Calculated properties

- ZnSiN2 [P-6m2, no. 187]: PBE+D3(BJ) DOS within ~0.2 eV of EF 0.274 states/eV per atom, average vF 5.097 10⁵ m/s
- RuCu3 [P-6m2, no. 187]: DFT-PBEsol DOS within ~0.2 eV of EF 0.777 states/eV per atom, average vF 4.423 10⁵ m/s